Simulation summary

Task: estimate the r2SCAN ΔSCF on r2SCAN+rVV10 geometries result for a surface O atom (bonded to 2 Hf, and to Ti of the adsorbate; 0.7 Å below the adsorbate-free surface's top heavy atom) beside the adsorbed product of the step O-H* + O-Ti(OiPr)3* → (O)2Ti(OiPr)2* + iPrOH (earlier: Ti(OiPr)4 binds at O-H and loses OiPr as iPrOH) on hydroxylated (-111) face of monoclinic-phase HfO₂ bearing 2.3 terminal and 2.3 bridging OH groups per square nanometer (coverage 0.76 per nm²) (remark: its lab check passed, but had no case like this; the product may have lower forms).
Answer: O 1s core-level binding energy (CLBE, from the surface's pre-adsorption vacuum level, aligned to one measured peak) 535.05 eV, binding energy offset of the oxygen 1s photoemission peak from the substrate's own peak -0.16 eV, initial-state contribution to the O 1s core-level shift relative to the substrate peak -0.13 eV and final-state component of the O 1s CLS (referenced to the substrate line) -0.03 eV